{"formula": "carbon interstitial at the 40.5° asymmetric Σ23 grain boundary (5 -14 3)/(-5 -13 6) in body-centered cubic molybdenum", "case": "site at rank 69 of 82 in descending stability according to a machine-learned interatomic potential, solute atoms per area 0.66 nm⁻²", "xc": "r2SCAN meta-GGA", "shortest C–Mo interatomic distance [Å]": 1.94, "Bader charge on the carbon solute [e]": -1.55, "Voronoi cell volume of the C solute [Å^3]": 9.3}